Simulation summary

Task: estimate the r2SCAN-D4//PBE0-D3(BJ) result for the gas-phase reaction Co(iPr-amd)2 → Co(iPr-amd)(CH3) + CH3CH(CH3)NC(CH3)NCHCH3 (iPr-amd: N,N'-diisopropylacetamidinate) (remark: not checked against measurements).
Answer: ΔH_298K of reaction 242.7 kJ mol⁻¹

Task: estimate the r2SCAN-D4//PBE0-D3(BJ) result for the gas-phase reaction Al(CH3CH(CH2)CH3)Cl2 → AlCl2 + CH3CH(CH2)CH3 (remark: not checked against measurements).
Answer: ΔH_298K of reaction 304.9 kJ mol⁻¹